Simulation summary

With hybrid DFT (HSE06), we obtain for a Si dangling bond (backed by one Ge, one O and one Si) with Sb in place of the Si near the interface of HfO2/SiO2 on Si0.75Ge0.25(001) strained to Si (0.6 Å into the Si0.75Ge0.25 from interface 1, the upper (001) face of Si0.75Ge0.25 against SiO2) (remark: one site in one model; one charge is only metastable; this method missed its lab check) a defect transition level (0/-1) above E$_V$ of Si$_{0.75}$Ge$_{0.25}$ of 1.33 eV, a defect transition level (0/-2) above E$_V$ of Si$_{0.75}$Ge$_{0.25}$ of 1.24 eV and a defect transition level (-1/-2) above E$_V$ of Si$_{0.75}$Ge$_{0.25}$ of 1.15 eV.
Calculations on an O vacancy near the interface of SiO$_2$ on a Si$_{0.75}$Ge$_{0.25}$(110) layer strained to the Si lattice (d = 5.5 Å from interface 2 into a-SiO$_2$, local coordination 2 × Si) with DFT (r2SCAN) (remark: one site in one model; one charge is only metastable; the same calculation in HSE06 missed its lab check) yield a defect transition level (+1/0) above E$_V$ of Si$_{0.75}$Ge$_{0.25}$ of -2.00 eV.
Calculations on a missing germanium atom near the interface of pseudomorphic Si$_{0.75}$Ge$_{0.25}$ on Si(001) (distance from interface 1 into Si$_{0.75}$Ge$_{0.25}$ = 0.7 Å, 4 bonds to Si) with HISS (remark: one site in one model; a nearby site is lower; a lower state of another sort isn't counted; the same calculation in HSE06 missed its lab check) yield a defect transition level (+1/0) above E$_V$ of Si$_{0.75}$Ge$_{0.25}$ of 0.05 eV.